DFT results

crystal	symmetry	case	theory	remark	result
rutile MgF2	P42/mnm	interstitial Ru	hybrid DFT (HSE06)	a lower state may be missing; less sure for a partly filled d or f shell; the host's gap may be too narrow; this method missed its lab check	transition level above valence band (+3/+2) 2.97 eV; transition level below conduction band (+3/+2) 6.50 eV; transition level above valence band (+2/+1) 5.12 eV; transition level below conduction band (+2/+1) 4.35 eV; transition level above valence band (+1/0) 6.91 eV; transition level below conduction band (+1/0) 2.55 eV
OH⁻-mediated aqueous cleavage, with N(CH3)4⁺, of the Si-Si bond of SiF-Si at a cage corner, in a ten-atom silicon cluster model capped with H mimicking a (111) face	-	microsolvated by 3 additional H2O, c(preassociated etchant) = 1 mol/L, associative path	LC-ωPBE-D3(BJ)/SMD//B3LYP-D4	this method missed its lab check	Gibbs energy barrier at 25 °C (largest rise from the reactants or any minimum reached first) 45.8 kJ/mol; log10 of the Eyring rate per bond in s⁻¹ (25 °C, 1 mol/L of preassociated etchant) 4.8
zircon-type hafnium silicate	-	P-vacancy pair (P_Si–Va_O), charge -1, atom: Hf with 7 O at 1.99 to 2.36 Å, 2.3 Å from the defect	PBEsol ΔSCF on r2SCAN geometries	such values missed their lab check, which had only other elements; the frozen core may make Hf's shifts 10 to 20% too large	core-level Hf 4f binding-energy shift (relative to the perfect crystal) -0.92 eV
Ni3Al (trinickel aluminide)	Pm-3m, cubic	randomly placed Al atoms on Ni sites, 8% of Ni sites or 5.8 defects per 100 total sites, initial magnetic moments parallel, no phonons, isotropic average	LDA + Kubo-Greenwood on PBEsol geometries	the extrapolation to zero broadening is over 20% unsure; spin-orbit coupling, which is left out, would probably raise it; any ferromagnetism of this host is weak, and may not be real	residual resistivity of one spin channel alone (spin parallel to the starting moments) 100 μΩ cm; residual resistivity of one spin channel alone (spin antiparallel to the starting moments) 100 μΩ cm
ordered Ga0.5Al0.5Sb	P-4m2, tetragonal	B substitutional on Sb (B_Sb), ordered alloy	DD-RSH-CAM	-	distance from the B atom to its nearest neighbour, Ga (charge -2) 2.12 Å; displacement of the B atom from the lattice site (charge -2) 0.03 Å
Si(001)-2x1 with a chemisorbed H layer	-	band of the bend of SiH bonded to two Si and Sn (the lower in wavenumber of 2 such; one mode per cell) at the reacting site after the step H* + H* → H2(g) (at neighbouring atoms of two dimers in one row (Si-H and Sn-H)), in-plane cell area of 2.4 nm²	rev-vdW-DF2	the product may have lower forms	harmonic wavenumber 555 cm-1
SnSSe/SnS2 stack with the upper layer slid 1/6 of the long diagonal away from AbC CaB stacking, SnSSe uppermost in S-Sn-Se order from the bottom	-	strain-matched to a common lattice, stacking letters run upward with anion sites capitalized, AbC AbC falls at 1/3	r2SCAN+rVV10	not checked against measurements	energy relative to AbC AbC stacking 51.55 meV per unit cell; interlayer spacing between the facing atomic planes 3.470 Å; electrostatic potential step (vacuum above minus below) 300.5 mV
a-InGaZnO4 (cooling rate 3 K/ps)	-	Ga atom (neighbours O at 1.82, 1.95 and 1.98 Å; H at 1.56 Å; nearest metal Zn at 3.08 Å; 1.56 Å from the defect) at an O vacancy holding one H (charge -1; as H on metal; the missing O was bonded to 3 Ga; nearest metals Ga at 1.7 Å, Ga at 2.0 Å, Ga at 2.2 Å, Ga at 3.0 Å and Zn at 3.3 Å)	HSE06 on r2SCAN geometries	such values missed their lab check; a learned potential made the glass; metals trap two of the electrons, and in HSE06 such forms are almost never as stable as charge +1	quadrupole coupling C_Q of ⁷¹Ga 27.8 MHz; field-gradient asymmetry η 0.86